Q: What does DD-PBE0 on HSE06 geometries give for a Ga<sub>Sn</sub>-Nb<sub>Sn</sub> pair in rutile O<sub>2</sub>Sn [P4<sub>2</sub>/mnm] (charge +1, spin 1/2, about Cs symmetry, nucleus: Sn with 6 O at 2.05 to 2.09 Å, 4.85 Å from the atom with the most spin, mean of 2 alike) (remark: the isotropic part lacks core polarization)?
A: The isotropic ¹¹⁹Sn hyperfine coupling constant A<sub>iso</sub> is 12.4 MHz and the A<sub>dip</sub>(¹¹⁹Sn) (A∥ = A<sub>iso</sub> + 2A_dip) is -0.65 MHz.

Task: estimate the PBEsol on HSE06 geometries result for a Mn<sub>Ga</sub>-Sn<sub>Ga</sub> pair in GaN (charge +1, spin 2, about C1 symmetry, nucleus: Sn with 4 N at 2.02 to 2.05 Å, part of the defect, 3.27 Å from the atom with the most spin) (remark: the isotropic part lacks core polarization).
Answer: isotropic ¹¹⁹Sn hyperfine coupling constant A<sub>iso</sub> -54.3 MHz and A<sub>dip</sub>(¹¹⁹Sn) (A∥ = A<sub>iso</sub> + 2A_dip) -1.99 MHz

Q: What does PBEsol on HSE06 geometries give for a Sn<sub>Hf</sub>-Cu<sub>i</sub> pair in baddeleyite-type HfO<sub>2</sub> (charge 0, spin 1/2, about C1 symmetry, nucleus: Sn with 5 O at 2.03 to 2.21 Å and 1 Cu at 2.45 Å, part of the defect and with the most spin) (remark: this charge is never the stable one; the isotropic part lacks core polarization)?
A: The isotropic ¹¹⁹Sn hyperfine coupling constant A<sub>iso</sub> is -17956 MHz and the A<sub>dip</sub>(¹¹⁹Sn) (A∥ = A<sub>iso</sub> + 2A_dip) is -93.1 MHz.

Q: What does r2SCAN on HSE06 geometries give for a Ge<sub>Si</sub>-Sn<sub>Si</sub> pair in alpha-quartz O<sub>2</sub>Si (charge -1, spin 1/2, about C1 symmetry, nucleus: Sn with 4 O at 1.97 to 2.08 Å, part of the defect and with the most spin) (remark: a lower, rearranged state exists; the isotropic part lacks core polarization)?
A: The isotropic ¹¹⁹Sn hyperfine coupling constant A<sub>iso</sub> is -13823 MHz and the A<sub>dip</sub>(¹¹⁹Sn) (A∥ = A<sub>iso</sub> + 2A_dip) is -165 MHz.